Calculated properties

| Formula | Case | Method | Remark | Log10 of the net rate per site in s⁻¹, ignoring competing reactions (150 °C) | Log10 of the net rate per site in s⁻¹, ignoring competing reactions (250 °C) | Log10 of the net rate per site in s⁻¹, ignoring competing reactions (350 °C) |
|---|---|---|---|---|---|---|
| a-SiO2 with a surface OH coverage of 4.1 per nm² | reaction O-[C6H15Si]* + HfCp(NMe2)3 → O-Hf(C5H5)(NMe2)2* + [C6H15Si]NMe2 (HfCp(NMe2)3 = (cyclopentadienyl)tris(dimethylamido)hafnium) at a full inhibitor layer of butyl(dimethylamino)dimethylsilane (bound by SiMe2(nBu)(NMe2) + H* → SiC6H15* + C2H7N; 2.1 per nm²), less one molecule per cell,, 1.45 nm² surface unit cell, gas-phase pressure of 10 Pa | transition-state theory on optB88-vdW//r2SCAN+rVV10 | not checked against measurements; from a constrained structure, not a true saddle; one patch of a glass that a learned potential made; the separated products may be too high; the slab has a lower form; with estimated vibrations | -11.5 | -9.8 | -8.8 |